compound, space group, method, remark, enthalpy of mixing ΔH_mix from the Cm end members In4Ga2P3Sb3 and In4Ga2P3As3 [meV/atom]
In4Ga2P3SbAs2, Cm, HSE06, doubtful: it includes the strain energy of another functional's geometry, 11.45